Simulation summary

Task: estimate the r2SCAN meta-GGA result for a NiSi$_2$ contact to Si(001), with F segregated at the interface.
Answer: interfacial energy per unit area (γ$_{int}$) -0.17 J m⁻²

Q: What does r2SCAN meta-GGA give for a Ta$_5$B$_6$ contact to GaN(10$\bar{1}$0)?
A: The interfacial energy per unit area (γ$_{int}$) is 2.12 J m⁻².